DFT results

1. AlBr4I2MgTl (C2): r2SCAN density 4.465 g/cm³, nearest-neighbor distance averaged over all atoms 2.679 angstrom, cell length a 7.048 angstrom, b lattice parameter 11.74 angstrom, lattice parameter c 7.481 angstrom, lattice angle β of the conventional cell 94.68 °
2. SrLa2Zn3 intermetallic (P4/mmm): r2SCAN density 5.673 g/cm³, nearest-neighbor distance averaged over all atoms 3.256 angstrom, cell length a 3.804 angstrom, lattice parameter c 11.36 angstrom, average Sr-site bond length (8 nearest neighbors) 3.405 angstrom